Calculated properties

According to GGA-PBE, NiAs-type PtSb (10-10) (space group P6_3/mmc, hexagonal) (11.0 Å thin film) has an E_vac − E_F of 4.48 eV.
At the GGA-PBEsol level, fluorite-type PtAl2 (111) (13.6 Å thin film) shows an E_vac − E_F of 4.20 eV.
At the GGA-PBEsol level, TiTa2Nb2N5 (100) (space group C2/m, monoclinic) (6.9 Å thin film) shows an E_vac − E_F of 3.30 eV.
At the PBE+D3(BJ) level, a freestanding sheet of HfSTe (space group P3m1, trigonal) (2 ML) (remark: doubtful) shows an E_vac − E_F of 4.79 eV.
At the revPBE level, Ni2Ge (11-20) (space group P6_3/mmc, hexagonal) (4.0 Å thin film) shows an E_vac − E_F of 4.41 eV.
According to rev-vdW-DF2, a freestanding sheet of NbW3S8 (space group Cm, monoclinic) (2 ML) has an E_vac − E_F of 6.05 eV.
According to GGA-PBEsol, Zr3Al (111) (space group Pm-3m, cubic) (10.0 Å thin film) has an E_vac − E_F of 4.20 eV.
According to r²SCAN+rVV10, a freestanding sheet of WSTe (space group Pm, monoclinic) (layer number N = 1) has an E_vac − E_F of 4.54 eV.
At the revPBE level, the (010) surface of CoNiGeSi (space group Pmc21) (5.8 Å film) shows an E_vac − E_F of 3.87 eV.
According to r²SCAN, the (001) surface of Ta2NbGe6 (space group C222) (20.5 Å film) has an E_vac − E_F of 4.44 eV.
According to GGA-PBE, a sheet of HfSnSe4 (space group C2/m) (1 layer) has an E_vac − E_F of 5.92 eV.
According to GGA-PBEsol, CoNiB2 (010) (space group Amm2, orthorhombic) (7.2 Å thin film) has an E_vac − E_F of 5.10 eV.